Computed values

[r2SCAN+rVV10] antipolar orthorhombic (Pbca) Hf0.5Zr0.5O2 with Lu on 12.5% of the cation sites and Ta on 12.5% of the cation sites, stress-free, one quasi-random Hf12Zr12Lu4Ta4O64 cell (remark: not checked against measurements): minimum pseudocubic lattice parameter = 5.013 Å, intermediate pseudocubic lattice parameter = 5.072 Å, length of the longest pseudocubic cell edge = 5.235 Å
[DFT (LDA)] aluminum-doped HfO₂ in the polar Pca2_1 phase, Al on 6.25% of cation sites with compensating V_O on 1.56% of O sites, clamped to the polar phase's (001) plane at -1% biaxial strain, in its own lowest orientation, one quasi-random Hf30Al2O63 cell (remark: not checked against measurements): minimum pseudocubic lattice parameter = 4.909 Å, intermediate pseudocubic lattice parameter = 5.020 Å, length of the longest pseudocubic cell edge = 5.115 Å
[DFT-PBEsol] t-Hf₀.₅Zr₀.₅O₂:La (P42/nmc) with 6.25% La on the cation sublattice and 1.56% charge-compensating V_O on the O sublattice, clamped to the polar phase's (001) plane at -2% biaxial strain, in its own lowest orientation, one quasi-random Hf15Zr15La2O63 cell (remark: not checked against measurements): minimum pseudocubic lattice parameter = 4.959 Å, intermediate pseudocubic lattice parameter = 5.146 Å, length of the longest pseudocubic cell edge = 5.166 Å
[DFT-PBEsol] monoclinic (P21/c) ZrO2 with Si on 6.25% of the cation sites, clamped to the polar phase's (111) plane at -1% biaxial strain, in its own lowest orientation, one quasi-random Zr30Si2O64 cell (remark: not checked against measurements; the monoclinic phase is strongly distorted): minimum pseudocubic lattice parameter = 5.039 Å, intermediate pseudocubic lattice parameter = 5.163 Å, length of the longest pseudocubic cell edge = 5.379 Å
[DFT-PBEsol] gadolinium and tantalum co-doped HfO₂, antipolar orthorhombic phase (Pbca), at 12.5% and 12.5% of cation sites, respectively, stress-free, one quasi-random Hf24Gd4Ta4O64 cell (remark: not checked against measurements): minimum pseudocubic lattice parameter = 5.023 Å, intermediate pseudocubic lattice parameter = 5.079 Å, length of the longest pseudocubic cell edge = 5.237 Å
[DFT (LDA)] antipolar o-ZrO₂ (Pbca) with 6.25% Gd cation substitution compensated by 1.56% vacancies on the O sublattice, clamped to the polar phase's (111) plane at -2% biaxial strain, in its own lowest orientation, one quasi-random Zr30Gd2O63 cell (remark: not checked against measurements): minimum pseudocubic lattice parameter = 4.976 Å, intermediate pseudocubic lattice parameter = 5.030 Å, length of the longest pseudocubic cell edge = 5.182 Å
[DFT (r2SCAN)] O-deficient t-ZrO₂ (P42/nmc) with 1.56% of O sites vacant and uncompensated, clamped to the polar phase's (001) plane at +2% biaxial strain, in its own lowest orientation, Zr32O63 cell (remark: not checked against measurements; the tetragonal cell is distorted, and is tetragonal only on average): minimum pseudocubic lattice parameter = 5.153 Å, intermediate pseudocubic lattice parameter = 5.174 Å, length of the longest pseudocubic cell edge = 5.390 Å
[DFT (r2SCAN)] antipolar o-ZrO₂ (Pbca) with 3.12% Sr cation substitution compensated by 1.56% vacancies on the O sublattice, clamped to the polar phase's (001) plane at -1% biaxial strain, in its own lowest orientation, one quasi-random Zr31SrO63 cell (remark: not checked against measurements): minimum pseudocubic lattice parameter = 5.027 Å, intermediate pseudocubic lattice parameter = 5.147 Å, length of the longest pseudocubic cell edge = 5.244 Å
[DFT (LDA)] O-deficient, Mg-doped monoclinic ZrO₂ (P21/c), 6.25% of cation sites holding Mg and 3.12% of O sites empty for charge neutrality, stress-free, one quasi-random Zr30Mg2O62 cell (remark: not checked against measurements): minimum pseudocubic lattice parameter = 5.097 Å, intermediate pseudocubic lattice parameter = 5.141 Å, length of the longest pseudocubic cell edge = 5.253 Å
[DFT (r2SCAN)] Pbcn-phase Hf₀.₅Zr₀.₅O₂ with Ce substituting 6.25% of the cations, clamped to the polar phase's (001) plane at -2% biaxial strain, in its own lowest orientation, one quasi-random Hf15Zr15Ce2O64 cell (remark: not checked against measurements): minimum pseudocubic lattice parameter = 4.977 Å, intermediate pseudocubic lattice parameter = 5.180 Å, length of the longest pseudocubic cell edge = 5.753 Å
[DFT-PBEsol] tetragonal (P42/nmc) Hf0.5Zr0.5O2 with Er on 6.25% of the cation sites and compensating vacancies on 1.56% of the O sites, clamped to the polar phase's (111) plane at -2% biaxial strain, in its own lowest orientation, one quasi-random Hf15Zr15Er2O63 cell (remark: not checked against measurements; the tetragonal cell is distorted, and is tetragonal only on average): minimum pseudocubic lattice parameter = 5.074 Å, intermediate pseudocubic lattice parameter = 5.076 Å, length of the longest pseudocubic cell edge = 5.185 Å
[DFT (r2SCAN)] monoclinic P21/c phase of HfO₂ with 12.5% of its cations replaced by Si plane by plane in adjacent cation planes normal to a of the polar phase, stress-free, Hf28Si4O64 cell (remark: not checked against measurements): minimum pseudocubic lattice parameter = 5.073 Å, intermediate pseudocubic lattice parameter = 5.122 Å, length of the longest pseudocubic cell edge = 5.298 Å